Computed values

the aqueous cleavage of the Si-Si bond of SiF3-SiF3 (a cluster model of silicon) by water, 3 further explicit waters, in pure water, associative path
functional: PBE0-D3(BJ)/SMD//B3LYP-D4
remark: this method missed its lab check
ΔG‡(25 °C, largest rise from reactants or any earlier minimum): 57.7 kJ mol⁻¹
log10 of the per-bond transition state theory rate in s⁻¹ at 25 °C in pure H2O: 2.7

the aqueous cleavage of the Si-N bond of Si(NHSiH3)(OH)2-NHSiH3 (a cluster model of silicon nitride) by HF with HCl, 3 further explicit waters, etchant at 1 mol/L, its parts already together, associative path
functional: ωB97M-V/SMD//B3LYP-D4
remark: this method missed its lab check
electronic energy of the pre-reaction complex with respect to the separated reactants: -74.5 kJ mol⁻¹
electronic energy change from the isolated reactants to the first TS (silicon–fluorine bond formation and 3 hydrogen transfers): -52.3 kJ mol⁻¹
relative electronic energy of the adduct intermediate (separated reactants set to zero): -112.3 kJ mol⁻¹
electronic energy of the second transition state (Si–N bond breaking) with respect to the isolated reactants: -91.1 kJ mol⁻¹
E_elec(PC) rel. to isolated reactants: -140.8 kJ mol⁻¹

hydroxylated monoclinic HfO2(-111) slab carrying 2.3 bridging and 2.3 terminal OH groups per square nanometer, band of the wag of CH2 bonded to C and Ga (mixed with the rock of CH3 bonded to C; 2 modes per cell) at the reacting site after the step O-H* + GaEt3 → O-GaEt2* + C2H6, supercell cross-section 1.3 nm²
functional: r2SCAN+rVV10
remark: such values missed their lab check in r2SCAN+rVV10; the product may have lower forms
ω_harm (intensity-weighted mean): 1217 cm-1
harmonic frequency with H replaced by D: 1008 cm-1

reaction Ru(C2H5)Cp(CO)2* → Ru(C2H5)Cp(CO)* + CO* on Ru(0001) precovered with 5.0 O per nm², cell cross-section 1.59 nm^2
functional: harmonic transition-state theory on r2SCAN+rVV10//rev-vdW-DF2
remark: the same calculation in rev-vdW-DF2 missed its lab check on clean surfaces' barriers; may be too fast, as any rise to the separated fragments isn't counted
log10 k_fwd (s⁻¹) at 200 °C: 12.2
log10 k_fwd (s⁻¹) at 300 °C: 12.3
log10 k_fwd (s⁻¹) at 400 °C: 12.4
log10 of the reactive sticking coefficient at 300 °C, neglecting site blocking by the layer: 0.0